{"formula": "In2PAs", "sg": "R3m", "xc": "DFT-PBE", "mean atomic volume [Å3/atom]": 28.0}
{"formula": "WMoS3Se", "sg": "Cm", "case": "-3% biaxial strain in the (100) plane", "xc": "PBE+D3(BJ)", "remark": "doubtful", "average electron effective mass [m_e]": 0.46}
{"formula": "Fe7Ni", "sg": "P4/mmm", "xc": "DFT-PBE", "mean atomic volume [Å3/atom]": 11.6}
{"formula": "Pt2GeSi", "sg": "P4/mmm", "case": "on the lattice of Ni2GeSi", "xc": "DFT-PBE", "calculated E_g [eV]": 0.00}
{"formula": "ZrSiC2", "sg": "P3m1", "xc": "DFT-r2SCAN", "remark": "doubtful", "average electron effective mass [m_e]": 0.76}
{"formula": "Ba2AgSb", "sg": "Fm-3m", "case": "-1.5% biaxial strain in the (001) plane", "xc": "DFT-PBEsol", "strain energy E_s [meV per atom]": 3.234, "mean in-plane stress σ_∥ (positive = tensile) [GPa]": -0.995}
{"formula": "InAlPSb", "sg": "P-4m2", "case": "on the lattice of InAlAsSb", "xc": "DFT-r2SCAN", "lowest zone-center optical phonon frequency (negative if imaginary) [cm-1]": 52.65}
{"formula": "HfZrTi2O8", "sg": "C222", "xc": "DFT-PBEsol", "cell length a [Å]": 5.491, "b lattice parameter [Å]": 10.09, "lattice parameter c [Å]": 5.491, "calculated density [g cm⁻³]": 5.389, "mean nearest-neighbour (NN) spacing [Å]": 1.979, "shortest center-to-vertex distance in the Ti coordination polyhedron [Å]": 1.967}
{"formula": "PdAuSn8", "sg": "C222", "case": "-0.75% biaxial strain in the (001) plane", "xc": "DFT-PBE", "strain energy E_s [meV per atom]": 1.033, "mean in-plane stress σ_∥ (positive = tensile) [GPa]": -0.774}
{"formula": "TiMoNi2Si4", "sg": "P2/m", "xc": "DFT-PBEsol", "density of states within about 0.2 eV of the Fermi energy [states/eV per atom]": 0.500}
{"formula": "Cu2NiO3", "sg": "P4_2/mmc", "case": "-1.2% uniaxial strain along [110]", "xc": "DFT (LDA)", "density of states within about 0.4 eV of the Fermi energy [states/eV per atom]": 0.601, "strain energy E_s [meV per atom]": 0.124, "uniaxial normal stress (compression negative) [GPa]": -0.293}
{"formula": "CdZn5O6", "sg": "Cm", "xc": "MACE-MPA-0 (machine-learned potential)", "mean atomic volume [Å3/atom]": 13.1}
{"formula": "rock-salt sodium hydride", "case": "-2.4% uniaxial strain along [001]", "xc": "DFT-PBEsol", "average electron effective mass [m_e]": 0.46}
{"formula": "Ga2InBN4", "sg": "P3m1", "xc": "optB88-vdW", "average electron effective mass [m_e]": 0.17}
{"formula": "BaCa2PbSe", "sg": "P4/mmm", "xc": "DFT-PBEsol", "density of states within about 0.2 eV of the Fermi energy [states/eV per atom]": 0.232}
{"formula": "Ag2Mg2CS", "sg": "P4mm", "xc": "AM05", "formation energy per atom [eV/atom]": 0.18}